Computed values

Q: What does r2SCAN-D4//ωB97X-D3(BJ) give for gaseous CrCp(CO)(NO) (name: carbonyl(cyclopentadienyl)(nitrosyl)chromium) (remark: not checked against measurements)?
A: The vertical ionization energy is 7.36 eV, the vertical electron affinity is 1.01 eV, the adiabatic electron affinity is 1.44 eV and the anion vertical detachment energy is 1.52 eV.

Task: estimate the r2SCAN-D4//ωB97X-D3(BJ) result for gaseous Ir(iPr-amd)(C2H4) (name: (N,N'-diisopropylacetamidinato)(ethylene)iridium) (remark: not checked against measurements).
Answer: vertical ionization energy 6.06 eV, adiabatic ionization energy 5.89 eV, adiabatic electron affinity 1.09 eV and anion vertical detachment energy 1.59 eV

Task: estimate the PBE0-D3(BJ)//ωB97X-D3(BJ) result for gaseous Ru(acac)2(cod) (name: bis(acetylacetonato)(1,5-cyclooctadiene)ruthenium) (remark: not checked against measurements).
Answer: vertical ionization energy 6.60 eV, adiabatic ionization energy 6.27 eV, adiabatic electron affinity 0.80 eV and anion vertical detachment energy 2.23 eV

Task: estimate the r2SCAN-D4//ωB97X-D3(BJ) result for gaseous Ti(NMe2)3(O2CH) (name: tris(dimethylamido)(formato)titanium) (remark: not checked against measurements).
Answer: vertical ionization energy 7.39 eV, adiabatic ionization energy 6.66 eV, adiabatic electron affinity 0.46 eV and anion vertical detachment energy 0.88 eV

Q: What does CCSD(T)//ωB97X-D3(BJ) give for gaseous WI6 (name: tungsten hexaiodide) (remark: not checked against measurements; the neutral has a lower form)?
A: The vertical ionization energy is 8.36 eV and the adiabatic ionization energy (the cation is rearranged) is 7.28 eV.

Task: estimate the ωB97M-V//ωB97X-D3(BJ) result for gaseous Cr(OAc)3 (name: tris(acetato)chromium) (remark: not checked against measurements).
Answer: vertical ionization energy 9.71 eV, adiabatic ionization energy 8.99 eV, adiabatic electron affinity 1.44 eV and anion vertical detachment energy 3.43 eV

Q: What does B2GP-PLYP-D3(BJ)//ωB97X-D3(BJ) give for gaseous Y(OH)(OiPr)2 (name: hydroxodiisopropoxoyttrium) (remark: not checked against measurements)?
A: The vertical ionization energy is 9.40 eV, the adiabatic ionization energy is 8.62 eV, the vertical electron affinity is 0.21 eV, the adiabatic electron affinity is 0.44 eV and the anion vertical detachment energy is 0.65 eV.

Q: What does PBE0-D3(BJ)//ωB97X-D3(BJ) give for gaseous Te(NH2)(OtBu) (name: amido(tert-butoxo)tellurium) (remark: not checked against measurements)?
A: The vertical ionization energy is 7.88 eV, the adiabatic ionization energy is 7.48 eV, the adiabatic electron affinity is 0.71 eV and the anion vertical detachment energy is 2.17 eV.

Q: What does PBE0-D3(BJ)//ωB97X-D3(BJ) give for gaseous Fe(CO)4(PMe3) (name: tetracarbonyl(trimethylphosphine)iron) (remark: not checked against measurements; the double hybrid and the other functionals disagree)?
A: The vertical ionization energy is 7.49 eV, the adiabatic ionization energy is 6.74 eV and the adiabatic electron affinity (the anion is in loosely held pieces) is 0.40 eV.

Task: estimate the ωB97M-V//ωB97X-D3(BJ) result for gaseous La(allyl)3 (name: tris(allyl)lanthanum) (remark: not checked against measurements).
Answer: vertical ionization energy 7.40 eV, adiabatic ionization energy 6.83 eV, adiabatic electron affinity 0.27 eV and anion vertical detachment energy 0.35 eV

Q: What does PBE0-D3(BJ)//ωB97X-D3(BJ) give for gaseous MnCp(CO)2(OH2) (name: aquadicarbonyl(cyclopentadienyl)manganese) (remark: not checked against measurements)?
A: The vertical ionization energy is 6.68 eV and the anion vertical detachment energy (the anion is in loosely held pieces) is 2.01 eV.